With transition-state theory on ωB97M-V//r2SCAN+rVV10, we obtain for the reaction (O)2Hf(NEtMe)2* + H2O → (O)2Hf(NEtMe)(OH)* + HNEtMe (co-reactant's ligand exchange; following O-H* + Hf(NEtMe)4 → O-Hf(NEtMe)3* + HNEtMe and then O-H* + O-Hf(NEtMe)3* → (O)2Hf(NEtMe)2* + HNEtMe; the grafted Hf is bonded to three O of the surface) on hydroxylated m-HfO₂(1̄11) with 2.3 terminal and 2.3 bridging OH groups per nm² (1.31 nm² slab cell) (remark: r2SCAN+rVV10 missed its lab check on barriers; the products lie above the transition state) a log10 k (s⁻¹) for barrier crossing from the adsorbed state, 100 °C of 1.8, a log10 k (s⁻¹) for barrier crossing from the adsorbed state, 200 °C of 4.2, a log10 k (s⁻¹) for barrier crossing from the adsorbed state, 300 °C of 5.7 and a log10 k (s⁻¹) for barrier crossing from the adsorbed state, 400 °C of 6.8.